First-principles data

| Compound | System | Functional | Remark | Result |
|---|---|---|---|---|
| InGaZnO4 quenched into the amorphous state at 3 K ps⁻¹ | O atom (neighbours Ga at 1.87 Å (which has 3 O), Ga at 1.89 Å (4 O), Zn at 2.05 Å (4 O); 2.21 Å from the defect) at an O vacancy holding one H (charge -1; as H on metal; the missing O was bonded to 1 In, 1 Ga and 1 Zn; nearest metals Zn at 1.7 Å, In at 2.0 Å, Ga at 2.6 Å, Ga at 3.4 Å and Ga at 3.6 Å) | HSE06 on r²SCAN geometries | such values missed their lab check; a learned potential made the glass; metals trap two of the electrons, and in HSE06 such forms are almost never as stable as charge +1 | oxygen-17 quadrupolar coupling C_Q 5.52 MHz; quadrupolar asymmetry 0.40 |
| a single Cl adatom on monolayer h-BN | - | transition-state theory on rev-vdW-DF2 with r²SCAN+rVV10's prefactor | the same calculation in r2SCAN+rVV10 missed its lab check on barriers | single-path hopping rate in the most favorable direction at 25 °C 1.1e+09 s⁻¹; single-path hopping rate in the most favorable direction at 100 °C 5.3e+09 s⁻¹; single-path hopping rate in the most favorable direction at 250 °C 3.3e+10 s⁻¹; single-path hopping rate in the most favorable direction at 400 °C 9e+10 s⁻¹ |
| Au monomer on Ir(110) | - | r²SCAN+rVV10 | this method missed its lab check on metal adatoms; the program warned about an electronic state; the slab's magnetism may be an artefact | E_ad, free-atom reference (negative for exothermic adsorption) -4.186 eV |
| a-In-Ga-O (cation ratio In:Ga = 1:1) | O atom (bonded to 2 In and 1 Ga; 2.61 Å from the defect) at interstitial H (charge +1; as a hydroxyl; nearest metals Ga at 2.4 Å, In at 2.6 Å, In at 2.6 Å, In at 2.7 Å and In at 2.9 Å) | r2SCAN | not checked against measurements; a learned potential made the glass; without the cell's charged background, about 0.2 eV higher per unit of positive charge; with the core hole its sign may differ | O 1s binding energy shift without final-state effects, relative to the O average in the defect-free film -0.40 eV; initial-state contribution to the O 1s binding energy shift, referenced to the same atom with no defect present 0.16 eV |
| fluorinated monoclinic HfO2(-111) surface (18.3 F/nm²) | surface F atom (bonded to Hf, and to Hf of the adsorbate; 0.4 Å above the adsorbate-free surface's top heavy atom) beside intact adsorbed Hf(NEtMe)4, adsorbed at an areal density of 0.76/nm² | HSE06 ΔSCF on r²SCAN+rVV10 geometries | its lab check passed, but had no case like this; the surface is metastable, as it has a lower form; a bond of the surface opens | binding energy E_b of the fluorine 1s level with respect to the vacuum level of the surface without adsorbates (calibrated to one measured line) 692.02 eV |
| gas-phase dissociative ionization e⁻ + InCl(NMe2)2 → InCl(NMe2) + NMe2⁺ (rearranged) + 2 e⁻ | - | B2GP-PLYP-D3(BJ)//ωB97X-D3(BJ) | not checked against measurements | thermochemical threshold E_th(0 K) 7.93 eV |
| *SiF3 → *SiF2 + *F on the Co/Si-terminated CoSi2(110) facet | - | harmonic transition-state theory on optB88-vdW//rev-vdW-DF2 | the same calculation in rev-vdW-DF2 missed its lab check on barriers | log10 of the forward rate coefficient in s⁻¹ at 200 °C 7.3; log10 of the forward rate coefficient in s⁻¹ at 300 °C 8.3; log10 of the forward rate coefficient in s⁻¹ at 400 °C 8.9; base-10 logarithm of the per-site reverse rate constant in s⁻¹ at 300 °C and unit coverages 11.6 |
| Si | substitutional antimony dopant next to a substitutional tellurium dopant, spin-polarized, total moment 0 μB at charge state +1 and 1 μB at charge state 0 | HISS | it has rearranged away from the named sites; depends on the cell's size; such barriers missed their lab check, and real ones can be far lower | electron capture barrier from Marcus theory (initial charge state +1) 0.01 eV |
| O interstitial in amorphous In2O3 | at a site where it rests at charge 0 as a peroxide ion, with O bonded to In at 2.20 Å, In at 2.49 Å, In at 2.58 Å, In at 2.65 Å, and O bonded to In at 2.21 Å, In at 2.27 Å, In at 2.31 Å | r2SCAN | a learned potential made the glass; not checked against measurements, and a related check on crystals missed; the RPA puts such levels lower in energy; one site in one model | E_CBM - E(2−/0) 0.40 eV |
| antiparallel bilayer of GaSe-type GaTe sliding from AbbA BaaB to AbbA CbbC stacking | atomic planes listed from the bottom, A/B/C for anions and a/b/c for cations | r²SCAN+rVV10 | not checked against measurements | interlayer binding energy (in AbbA BaaB stacking) 14.51 meV/Å²; sliding energy barrier per cell from AbbA BaaB stacking 18.30 meV per unit cell; sliding barrier per area (out of AbbA BaaB stacking) 1.280 meV/Å²; energy barrier for interlayer sliding away from AbbA CbbC stacking 16.88 meV per unit cell |
| amorphous In-Ga oxide (In:Ga = 1:2) | Ga atom (bonded to 4 O; 3.25 Å from the defect) at an O vacancy (charge +2; the missing O was bonded to 2 In and 2 Ga; nearest metals Ga at 2.3 Å, In at 2.4 Å, Ga at 2.4 Å, In at 2.4 Å and Ga at 3.3 Å) | HSE06 on r²SCAN geometries | such values missed their lab check; a learned potential made the glass; the sign means little, as η is near 1 | ⁷¹Ga quadrupolar coupling constant C_Q 24.8 MHz |
| interstitial In in amorphous ZrB2 | initially placed in the largest voids and relaxed, averaged over sites | r2SCAN | this method missed its lab check; a learned potential made the glass; some hops end in hardly any well; single hops understate the barrier to diffusion | lowest barrier for a single hop 2.91 eV; insertion energy at the transition state of the easiest hop, with respect to bulk In 4.82 eV |
| amorphous In-Ga-Zn oxide (In:Ga:Zn = 2:1:3) | Ga atom (bonded to 4 O at 1.80 to 1.88 Å), defect-free, quenched sample 7 | r2SCAN | such values missed their lab check; a learned potential made the glass | ⁷¹Ga quadrupolar coupling constant C_Q -13.3 MHz; quadrupolar asymmetry 0.26 |
| W(CO)5 + HBr → WHBr(CO)5 (gas phase, oxidative addition) | - | r²SCAN-D4//ωB97X-D3(BJ) | the same calculation in ωB97M-V missed its lab check on activation energies; part of the path wasn't followed, so the barrier may be higher | TS enthalpy at 298 K relative to separated reactants (singlet pathway, step 1 of 2) -58.0 kJ mol⁻¹ |
| ZrO2:N,H in the polar Pca21 orthorhombic phase, 3.12% N and 3.12% H anion-site substitution | polarization flipped uniformly in a stress-free Zr32O60N2H2 cell, Pbcm route with oxygen moving to the other side of the cation planes | LDA | not checked against measurements | activation barrier for ferroelectric switching 136.8 meV per formula unit; total energy change on polarization reversal with the dopant configuration frozen 12.4 meV per formula unit; ferroelectric polarization P_s along c, half of the total reversal 2P_s 65.8 μC/cm2 |
| an α-In2Se3-type monolayer of GaInSe3 (Se-Ga-Se-In-Se from the bottom) | the polar form is the one with its fourfold metal below, uniform polarization reversal at fixed lattice | LDA | not checked against measurements | polar-to-reversed switching barrier 382.76 meV per 5-atom cell; reversed-to-polar switching barrier 25.09 meV per 5-atom cell |